DFT results

Crystal & Space group & System & Method & Remark & Result \\
\hline
CuCd4P3 & P-6m2 & at 1 GPa & GGA-PBE & - & density of states within about 0.2 eV of the Fermi level 0.315 states/eV per atom \\
SnCdS$_2$ & P4/nmm & - & r2SCAN meta-GGA & - & density of states within about 0.2 eV of the Fermi level 0.170 states/eV per atom \\
rutile VO2 & P42/mnm & +2.4% biaxial strain in the (001) plane & BLYP & - & density of states within about 0.2 eV of the Fermi level 0.550 states/eV per atom; spin polarisation near the Fermi level 79.99 %; largest spin moment on one atom 0.804 μB \\
TiZrN$_2$ & P4/mmm & - & PW91 & - & density of states within about 0.2 eV of the Fermi level 0.410 states/eV per atom; mean Fermi velocity 7.378 10⁵ m/s \\
GeGa$_2$Te$_4$ & I-4m2 & - & RPBE & - & density of states within about 0.2 eV of the Fermi level 0.505 states/eV per atom \\
NbTaTiN$_3$ & Imm2 & - & GGA-PBEsol & - & density of states within about 0.2 eV of the Fermi level 0.403 states/eV per atom \\
α-Mg & - & at p = 6 GPa & LDA (VWN) & doubtful & density of states within about 0.2 eV of the Fermi level 0.343 states/eV per atom \\
RhFe4 & R-3m & - & WC & - & density of states within about 0.2 eV of the Fermi level 1.393 states/eV per atom; spin polarisation near the Fermi level 2.28 %; largest spin moment on one atom 2.517 μB \\
TlH2F & P4/mmm & - & GGA-PBE & - & density of states within about 0.2 eV of the Fermi level 0.097 states/eV per atom \\
Ti$_2$SiGe & P-6m2 & -2% (11-20) biaxial strain & GGA-PBEsol & doubtful & density of states within about 0.2 eV of the Fermi level 0.430 states/eV per atom \\
SrCu2Sb2 & P4/nmm & +0.5% biaxial strain in the (001) plane & r2SCAN meta-GGA & - & density of states within about 0.2 eV of the Fermi level 0.299 states/eV per atom; energy relative to the unstrained cell 0.296 meV/atom; mean in-plane stress, positive in tension 0.444 GPa \\
Ga$_2$PSb & P4/mmm & - & GGA-PBEsol & - & density of states within about 0.2 eV of the Fermi level 0.530 states/eV per atom; mean Fermi velocity 8.221 10⁵ m/s \\
CuS & P4$_2$/mmc & +3% [110] uniaxial strain & PBE+D4 & - & density of states within about 0.2 eV of the Fermi level 0.385 states/eV per atom; mean Fermi velocity 6.262 10⁵ m/s; energy relative to the unstrained cell -0.186 meV/atom; uniaxial stress, positive in tension -0.080 GPa \\
L12 Ni3Pt & Pm-3m & - & r2SCAN meta-GGA & - & density of states within about 0.2 eV of the Fermi level 1.249 states/eV per atom; spin polarisation near the Fermi level -76.82 %; largest spin moment on one atom 0.826 μB \\
CuAu-type BiNa & - & - & GGA-PBEsol & - & density of states within about 0.2 eV of the Fermi level 0.350 states/eV per atom; mean Fermi velocity 11.27 10⁵ m/s \\
TiHfO$_2$ & R-3m & at p = 5 GPa & GGA-PBEsol & - & density of states within about 0.2 eV of the Fermi level 0.601 states/eV per atom; mean Fermi velocity 4.185 10⁵ m/s \\
NiFeMn & P3m1 & -1.5% [0001] uniaxial strain & GGA-PBEsol & - & density of states within about 0.2 eV of the Fermi level 1.252 states/eV per atom; mean Fermi velocity 2.840 10⁵ m/s; energy relative to the unstrained cell 3.977 meV/atom; uniaxial stress, positive in tension -8.012 GPa \\
Cu$_3$Au & R-3m & - & GGA-PBEsol & - & density of states within about 0.2 eV of the Fermi level 0.305 states/eV per atom; mean Fermi velocity 10.52 10⁵ m/s \\
La2IrSn4 & Amm2 & +3% biaxial strain in the (010) plane & GGA-PBEsol & - & density of states within about 0.2 eV of the Fermi level 0.534 states/eV per atom; energy relative to the unstrained cell 16.22 meV/atom; mean in-plane stress, positive in tension 3.368 GPa \\
BaCaBi2Sb2 & Cm & - & AM05 & - & density of states within about 0.2 eV of the Fermi level 0.496 states/eV per atom \\
AlCaLiP$_2$ & Pmmm & - & LAK & doubtful & density of states within about 0.2 eV of the Fermi level 0.415 states/eV per atom \\
Re$_3$LaSi$_2$ & P6/mmm & +2% (0001) biaxial strain & GGA-PBE & doubtful: the k-mesh, or the interpolation on it, may be too coarse & density of states within about 0.2 eV of the Fermi level 0.812 states/eV per atom \\
NiP$_2$ & Pnnm & - & SCAN & - & density of states within about 0.2 eV of the Fermi level 0.204 states/eV per atom \\
NbO$_2$ & Fm-3m & at p = 6 GPa & WC & - & density of states within about 0.2 eV of the Fermi level 1.123 states/eV per atom; mean Fermi velocity 1.963 10⁵ m/s \\
PtNiGeSi & Pmn21 & +3% uniaxial strain along [010] & LAK & - & density of states within about 0.2 eV of the Fermi level 0.253 states/eV per atom \\
AlInTe$_2$ & R-3m & -2.4% [11-20] uniaxial strain & GGA-PBEsol & - & density of states within about 0.2 eV of the Fermi level 0.230 states/eV per atom; mean Fermi velocity 6.990 10⁵ m/s; energy relative to the unstrained cell 2.178 meV/atom; uniaxial stress, positive in tension -1.098 GPa \\
CaPd$_5$Se & P4/mmm & - & GGA-PBE & - & density of states within about 0.2 eV of the Fermi level 0.361 states/eV per atom \\
Zr$_2$Hf$_2$C$_3$N & R3m & -0.75% [0001] uniaxial strain & DFT-LDA & - & density of states within about 0.2 eV of the Fermi level 0.154 states/eV per atom \\
Cu$_2$SrO$_3$ & Cmmm & -1% (001) biaxial strain & RPBE & - & density of states within about 0.2 eV of the Fermi level 0.329 states/eV per atom; energy relative to the unstrained cell 3.028 meV/atom; mean in-plane stress, positive in tension -3.452 GPa \\
WTe$_2$ & - & sheet & GGA-PBEsol & - & density of states within about 0.2 eV of the Fermi level 0.159 states/eV per atom \\
PdGeO$_2$ & R-3m & +2.4% equibiaxial strain in (0001), other strain components zero & r2SCAN meta-GGA & - & density of states within about 0.2 eV of the Fermi level 0.587 states/eV per atom; mean Fermi velocity 2.658 10⁵ m/s \\
Pt2Mo-type Ni$_2$V & Immm & - & DFT-LDA & - & density of states within about 0.2 eV of the Fermi level 0.844 states/eV per atom; mean Fermi velocity 3.533 10⁵ m/s \\